Simulation summary

compound	method	result
Br substituting for one Cu atom at a depth of 5.4 Å in Cu(100)	rev-vdW-DF2	Br height above the topmost atoms of the clean surface -5.26 angstrom; Br displacement from the ideal lattice site 0.09 angstrom; shortest d(Br–Cu) 2.61 angstrom; net Bader charge of Br -0.38 e; maximum relaxation distance of any host atom 0.22 angstrom
one Br atom filling a single Si vacancy 4.4 Å beneath the Co/Si-terminated (100) facet of CoSi	rev-vdW-DF2	Br height above the topmost atoms of the clean surface -4.38 angstrom; Br displacement from the ideal lattice site 0.06 angstrom; shortest d(Br–Co) 2.34 angstrom; shortest d(Br–Si) 2.80 angstrom; net Bader charge of Br -0.30 e; maximum relaxation distance of any host atom 0.18 angstrom